First-principles data

α-AlF3(01-12) with an added AlF3 monomer, ligand transfer F* + TiCl4 → Cl* + TiFCl3, which hands Cl to the added Al atom (originally bonded to 5 F; already with 1 Cl in place of as many F), simulation cell with a 1.92 nm² cross-section parallel to the surface by HSE06-D3(BJ)//r2SCAN+rVV10 (remark: not checked against measurements) → adsorption energy before reaction (negative if bound) -1.55 eV, reaction energy from the separated reactants to the separated products 0.30 eV, ΔE_rxn (separated reactants → adsorbed products, before desorption) -1.49 eV, ΔE_des of the gaseous product 1.79 eV
amorphous In-Ga-Zn oxide (In:Ga:Zn = 1:3:6), Zn atom (bonded to 4 O; 3.68 Å from the defect) (the higher in coupling of 2 such) at an O vacancy with one H 4.2 Å away (charge -1; as H on metal; the missing O was bonded to 1 Ga and 3 Zn; the metals nearest to the vacant site are Zn at 1.4 Å, Zn at 1.4 Å, Zn at 1.6 Å, Zn at 3.4 Å and Zn at 3.4 Å) by LAK on r2SCAN geometries (remark: such values missed their lab check; a learned potential made the glass; metals trap two of the electrons, and in HSE06 such forms are almost never as stable as charge +1) → QCC C_Q for Zn-67 33.7 MHz
HfZrO4 (HZO) [Pc, no. 7], defect pair of an O-site vacancy and a Ta substitutional on Hf, polar orthorhombic phase, alternating Hf/Zr (001) layers, charge state -3, O site coordinated by 2 Zr (2.04–2.16 Å) and 1 Hf (2.13 Å) by r²SCAN (remark: such values missed their lab check) → initial-state ΔEB(O 1s) w.r.t. perfect crystal (one atom at r = 3.2 Å from defect center, higher-valued of 2 site types at this r) -0.29 eV, initial-state ΔEB(O 1s) w.r.t. perfect crystal (avg. of 2 atoms at r = 3.5 Å from defect center, lower-valued of 2 site types at this r) -0.39 eV, initial-state ΔEB(O 1s) w.r.t. perfect crystal (one atom at r = 3.5 Å from defect center, higher-valued of 2 site types at this r) -0.18 eV, initial-state O 1s BE shift vs. pristine bulk (one atom, 3.6 Å from defect center) -0.99 eV, initial-state O 1s BE shift vs. pristine bulk (one atom, 3.7 Å from defect center) -0.79 eV, initial-state O 1s BE shift vs. pristine bulk (one atom, 4.0 Å from defect center) -0.55 eV
rutile tin dioxide [P42/mnm, no. 136], defect pair of a Zn substitutional on Sn and a Ta substitutional on Sn, charge +1, spin 1, about C1 symmetry, nucleus: Sn with 6 O at 2.02 to 2.21 Å, 3.69 Å from the atom with the most spin by HSE → Voronoi spin population of the atom -0.007 electrons, s-projected spin magnetization within the atom's PAW sphere -0.003 electrons, integrated p spin density inside the atomic PAW sphere -0.007 electrons, d-orbital spin population in the atom's PAW sphere -0.003 electrons, f-projected spin magnetization within the atom's PAW sphere 0.001 electrons
SiHCl2 adsorbed on Si-terminated NiSi2(111) precovered with 8.7 Cl per nm², 1.15 nm² of surface per periodic cell by RPBE//rev-vdW-DF2 (remark: the same calculation in rev-vdW-DF2 missed its lab check on clean surfaces; the surface itself rearranges; an adsorbed state may be short-lived) → formation energy relative to HCl(g), SiH4(g) and H2(g) 0.54 eV, ΔΔE_ads vs. clean surface (positive = weaker binding) 2.18 eV
reaction Ru(PhEt)(chd)* → Ru(cyclo[C(CH2CH2)CHCHCHCHCH])(chd)* + H* on Ru(10-15) precovered with 1.2 PhEt per nm², 1.69 nm² cell, PhEt: ethylbenzene, chd: 1,3-cyclohexadiene by harmonic transition-state theory on optB88-vdW//rev-vdW-DF2 (remark: the same calculation in rev-vdW-DF2 missed its lab check on clean surfaces' barriers; an adsorbate's ring lies on the surface, and has nearly left its metal; may be too fast, as any rise to the separated fragments isn't counted) → 200 °C forward rate constant, log10(k/s⁻¹) 1.5, 300 °C forward rate constant, log10(k/s⁻¹) 3.4, 400 °C forward rate constant, log10(k/s⁻¹) 4.7
single Co atom adsorbed on a pseudomorphic Ru bilayer on Pt(111) by r2SCAN+rVV10 (remark: not checked against measurements; the added element's arrangement is assumed) → lowest hopping diffusion barrier 0.265 eV
substrate-free ZrO2 film 2 cation layers thick, cut parallel to the (001) plane of the tetragonal P42/nmc crystal, indices for (a, b, c) = (3.6, 3.6, 5.2) Å, 2 H2O(ads) per 26 Å² on each side by one-shot HSE06 on r2SCAN+rVV10 orbitals and geometries (remark: not checked against measurements; it may have no barrier to the lower form; sensitive to the arrangement of H; only metastable) → change in ionization potential relative to the bare film (from the bulk VBM, averaged over both surfaces) -1.66 eV
an intermediate of the gas-phase ligand exchange WOCl4 + In(CH3)3 → WO(CH3)Cl3 + In(CH3)2Cl, singlet, with both the old and the new bonds by ωB97X-D3(BJ) → d(W–Cl) for the bond broken by the reaction 2.47 Å, MBO(W–Cl) for the bond broken during the reaction 0.67, d(In–C) for the bond broken by the reaction 2.30 Å, MBO(In–C) for the bond broken during the reaction 0.53, distance between the W and C atoms that become bonded in the reaction 2.52 Å, W-C Mayer bond order (bond formed by the reaction) 0.50
loss of one H atom from adsorbed CH3NCH2 to the Al/Ru-terminated RuAl(110) surface, leaving CH3NCH* and H* by rev-vdW-DF2 (remark: not checked against measurements) → ΔE of reaction with adsorbates at infinite separation -0.57 eV
the reaction CHOH* → COH* + H* on Al-terminated NiAl(100) by harmonic transition-state theory on optB88-vdW//rev-vdW-DF2 (remark: the same calculation in rev-vdW-DF2 missed its lab check on barriers) → 200 °C forward rate constant, log10(k/s⁻¹) 0.1, 300 °C forward rate constant, log10(k/s⁻¹) 2.5, 400 °C forward rate constant, log10(k/s⁻¹) 4.2, log10 kb (s⁻¹ per site, unit coverages) at 300 °C 3.3
gaseous C4ClF10Sb (SMILES FC(F)(F)[C](F)(F)[Sb]([Cl])[C](F)(F)C(F)(F)F), from the P21/c crystal, 4 f.u. per primitive cell by rev-vdW-DF2 (remark: the crystal's bond lengths may be wrong, to judge by measurements) → electric dipole moment 2.34 D, lowest harmonic vibrational wavenumber 20 cm-1, ⟨Sb–Cl⟩ 2.351 Å, ⟨Sb–C⟩ 2.281 Å
unsupported (010) nanosheet comprising 6 cationic layers of orthorhombic Pca21-Hf0.5Zr0.5O2, polar direction c, Hf and Zr on alternate planes, 2×1 cell, adsorbate-free, 2 Y on the Hf sublattice with 1 O vacancy per 53 Å² cell, dopants in the innermost layers by LDA on r2SCAN+rVV10 geometries (remark: not checked against measurements; includes a rearrangement of a face) → dissolution energy of bixbyite Y2O3 with displaced host cations forming monoclinic HfO2 -0.198 eV per Y, magnitude of the change in the vacuum-level step ΔE_vac due to doping 0.10 eV
alpha-quartz germania [P3121, no. 152], defect pair of H at an interstitial site and an Al substitutional on Ge, minimum-energy configuration at every charge state by HSEsol (remark: not checked against measurements) → algebraically smallest eigenvalue of Pij, the elastic dipole tensor, in the 0 charge state (positive if the crystal expands) -1.0 eV, median of the three elastic dipole tensor eigenvalues for the defect with charge 0 (positive when the crystal tends to expand) 1.0 eV, largest principal value of the elastic dipole tensor in charge state 0 (positive for lattice expansion) 3.3 eV
Si(110), with one H on each top Si atom, etch step (*Si)(*SiH)Si(OH)2 + H2O(g) + H2O(g) → (*Si)Si(OH)3 + *SiH2 + H2O(g) (H2O breaking the Si-Si chain bond, with a second H2O as the proton's relay; once the site has reacted with 1 H2O), 1.25 nm² cell by r2SCAN+rVV10 (remark: not checked against measurements) → combined adsorption energy E_ads of both molecules in the pre-reaction complex (negative if favourable) -1.02 eV, reaction energy from separated reactants to separated products -0.34 eV, ΔE (separated reactants → adsorbed products) -0.51 eV, desorption energy E_des of the volatile product 0.16 eV
aqueous Hf–O cleavage reaction between NH2OH (reacting at its O site) and Hf(OH)3-OHf(OH)3 (a molecular model of HfO2), 3 extra explicit H2O, [etchant] = 1 M, incoming ligand coordinates to the metal first by LC-ωPBE-D3(BJ)/SMD//B3LYP-D4 (remark: this method missed its lab check; includes the metal's uptake of water; the metal may hold too few waters; forms with a further bridge, which can be much lower, were left out) → activation free energy from the separated reactants to the first transition state (Hf–O bond formation) at 25 °C -69.8 kJ/mol, Gibbs energy with respect to the infinitely separated reactants of the intermediate with the bond intact and a new group other than water coordinated to the metal at 25 °C -118.2 kJ/mol, relative free energy of TS2 at 25 °C (Hf-O cleavage, separated reactants taken as zero) -65.2 kJ/mol, Gibbs energy ΔG of the post-reactive complex relative to the reactants at infinite separation (25 °C) -84.1 kJ/mol
(111) SrTiO3/BaZrO3 perovskite SL, fully relaxed I-4 cell, repeat of 1 + 1 cation layers by r2SCAN+rVV10 (remark: not checked against measurements; its symmetry isn't settled) → average distance from Ti to its bonded neighbors 1.969 Å, d_min of Ti bonds 1.968 Å, Ti effective coordination number 6, largest Ti displacement magnitude u_max from ideal positions 0.00 Å, largest O displacement magnitude u_max from ideal positions 0.19 Å
α-cristobalite SiO2(101) with 4.9 single silanols per nm², band of the bend of OH bonded to Sn (the lower in wavenumber of 2 such; 2 modes per cell) at the reacting site before the step Sn-O-H* + HfCl4 → Sn-O-HfCl3* + HCl (earlier: SnCl4 binds at O-H and loses Cl as HCl, then H2O replaces the grafted group's Cl with OH, releasing HCl (three times)), 1.6 nm² cell by r2SCAN+rVV10 (remark: such values missed their lab check in r2SCAN+rVV10) → intensity-weighted mean harmonic frequency 881 cm-1
lone V ad-atom on Mo(110) by RPBE (remark: the same calculation in r2SCAN+rVV10 missed its lab check on barriers; functionals disagree on its spin) → lowest hopping diffusion barrier 0.399 eV
amorphous Ga-Zn oxide (Ga:Zn = 5:1), O atom (bonded to 2 Ga and 1 Zn; to 3 Ga and 1 Zn without the defect; 3.11 Å from the defect) at an O vacancy holding one H (charge +1; as H on metal; the missing O was bonded to 3 Ga; nearest metals Ga at 1.8 Å, Ga at 2.3 Å, Ga at 3.1 Å, Zn at 3.1 Å and Ga at 3.5 Å) by r²SCAN (remark: such values missed their lab check; a learned potential made the glass) → ¹⁷O quadrupolar coupling constant C_Q 6.02 MHz, EFG tensor asymmetry 0.33
(0001)-oriented wurtzite-type AlN between Ru(0001) electrodes at zero bias, 8 cation planes thick, hcp Ru strained to fit the film, abrupt single-domain model, with 1/3 H added for each outermost cation at its top interface, polarized away from the top interface, planes counted from the interface that the polarization points away from by r2SCAN+rVV10 (remark: not checked against measurements) → average atoms-in-molecules (AIM) charge per cation in cation layer 1 2.39 e, average atoms-in-molecules (AIM) charge per cation in cation layer 2 2.40 e, average atoms-in-molecules (AIM) charge per cation in cation layer 3 2.40 e, average atoms-in-molecules (AIM) charge per cation in cation layer 4 2.40 e, average atoms-in-molecules (AIM) charge per cation in cation layer 5 2.40 e, average atoms-in-molecules (AIM) charge per cation in cation layer 6 2.40 e
cubic BAs [F-43m], interstitial F, charge +1 by r2SCAN + T-matrix (remark: not checked against measurements; rough, as an atom is too loosely held to be harmonic; its structure depends on the supercell's size) → first (lowest) phonon-scattering resonance frequency, from phase shifts, whether sharp or broad 0.57 THz
the reaction WO2Cl2(g) + 1/2 CH3OH(g) → W(s) + 1/2 CO(g) + O2(g) + 2 HCl(g) by r2SCAN+rVV10//rev-vdW-DF2 (remark: this method missed its lab check, putting depositions too far uphill) → ΔE_rxn (electronic) 6.42 eV, Gibbs free energy of reaction at 200 °C and 1 bar partial pressure of each gas 4.96 eV, Gibbs free energy of reaction at 300 °C and 1 bar partial pressure of each gas 4.70 eV, Gibbs free energy of reaction at 400 °C and 1 bar partial pressure of each gas 4.44 eV
HO2⁻-mediated Ge–H bond oxidation of the SiGe model cluster Ge(SiH3)2(OH)–H in aqueous solution, concerted oxidation with 3 additional explicit waters, etchant concentration 1 mol L⁻¹ by ωB97M-V/C-PCM//B3LYP-D4 (remark: this method missed its lab check; probably too high, as this functional overestimates saddles with a long O-O bond) → activation Gibbs energy ΔG‡ with respect to separated reactants, Ge–O and H–O bonds forming, Ge–H and O–O bonds breaking, H transfer, 25 °C 102.9 kJ/mol